Simulation summary

According to GGA-PBEsol, tetragonal NbPt [P4/nmm] has an elastic stiffness constant C13 of 168.9 GPa, an elastic stiffness constant C33 of 359.4 GPa, an elastic stiffness constant C44 of 111.5 GPa and a νH of 0.366.
According to r²SCAN, hexagonal Hf3RhMn2Al3 [P-62m] has an elastic stiffness constant C13 of 115.4 GPa, an elastic stiffness constant C33 of 128.9 GPa, an elastic stiffness constant C44 of 81.78 GPa, a highest spin magnetic moment among all atomic sites of 3.132 Bohr magnetons, a νH of 0.341 and a longitudinal sound speed in the polycrystalline material of 4.461 km/s.
According to GGA-PBEsol, trigonal RhC6N6H3 [P-31m] has an elastic stiffness constant C13 of 74.87 GPa, an elastic stiffness constant C33 of 127.3 GPa, an elastic stiffness constant C44 of 76.20 GPa, a νH of 0.300, a longitudinal sound speed in the polycrystalline material of 6.486 km/s and a polycrystalline shear wave velocity of 3.469 km/s.
At the GGA-PBEsol level, Al5P2As3 [I-4m2] shows an elastic stiffness constant C13 of 59.05 GPa, an elastic stiffness constant C33 of 114.4 GPa, an elastic stiffness constant C44 of 54.16 GPa, a νH of 0.272, a hardness (Vickers, empirical estimate) of 6.318 GPa and a longitudinal sound speed in the polycrystalline material of 6.469 km/s.
According to r²SCAN, tetragonal CuCo3Al2 [P4/mmm] (remark: doubtful: it relaxed to a cell whose proportions differ from the given one's by over 8%) has an elastic stiffness constant C13 of 132.6 GPa, an elastic stiffness constant C33 of 191.1 GPa, an elastic stiffness constant C44 of 143.9 GPa, a highest spin magnetic moment among all atomic sites of 1.558 Bohr magnetons, a mL (most magnetic element) of 0.040 Bohr magnetons and a νH of 0.255.
According to r²SCAN, tetragonal Co3Pd2 [P4/mmm] has an elastic stiffness constant C13 of 151.1 GPa, an elastic stiffness constant C33 of 271.0 GPa, an elastic stiffness constant C44 of 113.1 GPa, a highest spin magnetic moment among all atomic sites of 2.139 Bohr magnetons, a νH of 0.371 and a longitudinal sound speed in the polycrystalline material of 5.135 km/s.
At the N12 level, tetragonal MgCu2SiS4 [I-42m] shows an elastic stiffness constant C13 of 65.50 GPa, an elastic stiffness constant C33 of 100.6 GPa, an elastic stiffness constant C44 of 44.23 GPa, a νH of 0.323, a longitudinal sound speed in the polycrystalline material of 5.939 km/s and a polycrystalline shear wave velocity of 3.037 km/s.
At the r²SCAN level, hexagonal TaP (tantalum monophosphide) [P63/mmc] shows an elastic stiffness constant C13 of 37.71 GPa, an elastic stiffness constant C33 of 430.1 GPa, an elastic stiffness constant C44 of 32.33 GPa and a νH of 0.381.
According to r²SCAN, hexagonal KLuTe2 [P63/mmc] has an elastic stiffness constant C13 of 17.06 GPa, an elastic stiffness constant C33 of 53.94 GPa, an elastic stiffness constant C44 of 18.34 GPa, a νH of 0.241, a longitudinal sound speed in the polycrystalline material of 3.193 km/s and a polycrystalline shear wave velocity of 1.864 km/s.
According to GGA-PBEsol, FeIr4Mg3 [P4/mmm] has an elastic stiffness constant C13 of 141.7 GPa, an elastic stiffness constant C33 of 232.0 GPa, an elastic stiffness constant C44 of 125.1 GPa, a highest spin magnetic moment among all atomic sites of 2.736 Bohr magnetons, a νH of 0.282 and a longitudinal sound speed in the polycrystalline material of 4.757 km/s.
According to r2SCAN+D3(BJ), trigonal PoPBr [P3m1] has an elastic stiffness constant C13 of 14.13 GPa, an elastic stiffness constant C33 of 31.54 GPa, an elastic stiffness constant C44 of 24.38 GPa, a νH of 0.202, a longitudinal sound speed in the polycrystalline material of 3.034 km/s and a polycrystalline shear wave velocity of 1.855 km/s.
According to HSE12s, rhombohedral Cu3VSSe3 [R3m] has an elastic stiffness constant C13 of 21.66 GPa, an elastic stiffness constant C33 of 52.16 GPa, an elastic stiffness constant C44 of 23.10 GPa, a νH of 0.248, a longitudinal sound speed in the polycrystalline material of 3.482 km/s and a polycrystalline shear wave velocity of 2.015 km/s.
At the N12 level, rhombohedral ZnInPTe [R3m] shows an elastic stiffness constant C13 of 30.76 GPa, an elastic stiffness constant C33 of 109.6 GPa, an elastic stiffness constant C44 of 24.15 GPa, a νH of 0.284, a longitudinal sound speed in the polycrystalline material of 4.263 km/s and a polycrystalline shear wave velocity of 2.341 km/s.
At the GGA-PBEsol level, rhombohedral CaZn2Ga [R-3m] (in the CaCu2Ga lattice) shows an elastic stiffness constant C13 of 45.53 GPa, an elastic stiffness constant C33 of 67.47 GPa, an elastic stiffness constant C44 of 28.45 GPa, a νH of 0.315, a longitudinal sound speed in the polycrystalline material of 4.427 km/s and a polycrystalline shear wave velocity of 2.299 km/s.
According to r²SCAN, rhombohedral ThNF (thorium nitride fluoride) [R-3m] has an elastic stiffness constant C13 of 95.37 GPa, an elastic stiffness constant C33 of 221.6 GPa, an elastic stiffness constant C44 of 67.81 GPa, a νH of 0.302, a longitudinal sound speed in the polycrystalline material of 5.030 km/s and a polycrystalline shear wave velocity of 2.677 km/s.
At the rev-vdW-DF2 level, trigonal PS2 [P-3m1] shows an elastic stiffness constant C13 of 8.08 GPa, an elastic stiffness constant C33 of 44.63 GPa, an elastic stiffness constant C44 of 8.47 GPa and a νH of 0.284.